First-principles data

compound, symmetry, method, average distance d_avg from S to the 6 nearest atoms [Å], average distance d_avg from O to the 6 nearest atoms [Å]
Pb4SOSeTe, P2/m, DFT (PBE), 2.988, 2.852